Calculated properties

Crystal  System  Functional  Remark  EA [eV]
ZrAsBr  sheet, two layers, turned 180°, As over As  r2SCAN  doubtful  3.55
tungsten disulfide (WS2)  atomically thin sheet, parallel-stacked bilayer, S on top of S  PBE+D3(BJ)  -  3.82
BiSbSe2Te  atomically thin sheet, 2L, θ = 180°, Se atop Se  r2SCAN+D3(BJ)  -  4.66
Sb2Se2Te  atomically thin sheet, parallel-stacked bilayer, Se on top of Se  PBE+D3(BJ)  -  4.57
lead chloride (PbCl2)  atomically thin sheet, bilayer, 0° twist, Cl atop Pb  LDA  -  4.36
BiSbSTe2  atomically thin sheet  r2SCAN+rVV10  doubtful  4.90
gallium selenide (GaSe)  atomically thin sheet  LDA  -  3.90
SnS2  sheet, two layers, parallel, S over S  r2SCAN+D3(BJ)  -  5.19
Sb2SeTe2  atomically thin sheet, bilayer, 0° twist, Te atop Se  PBE+D3  doubtful  4.93
CdInAlS4  sheet, two layers, parallel, S over a deeper S  r2SCAN+rVV10  doubtful  3.95
MnBi2Te4  atomically thin sheet, bilayer, 0° twist, Te atop Bi  PBE+D3(BJ)  -  4.06
SbGaSe2S  sheet  PBE+D3  doubtful  4.82
molybdenum disulfide (MoS2)  atomically thin sheet, parallel-stacked bilayer, S on top of S  MS2  -  4.25
lead bromide (PbBr2)  atomically thin sheet, 2L, θ = 0°, Br aligned over a deeper Br atom  r2SCAN  -  4.15
molybdenum diselenide (MoSe2)  atomically thin sheet, parallel-stacked bilayer, Se on top of Se  HSE06@PBE  -  3.53
WSTe  atomically thin sheet, bilayer, 180° twist, S on top of Te  PBE+D3(BJ)  doubtful  3.01